Task: estimate the DFT-LDA result for GeTaCSn (R3m).
Answer: average DOS within approximately ±0.2 eV of the Fermi level 0.405 states/eV per atom and mean Fermi speed 6.999 10⁵ m/s

Q: What does r²SCAN+rVV10 give for MgGa2As2 (Cmmm) (remark: doubtful: the k-mesh, or the interpolation on it, may be too coarse)?
A: The average DOS within approximately ±0.2 eV of the Fermi level is 0.368 states/eV per atom.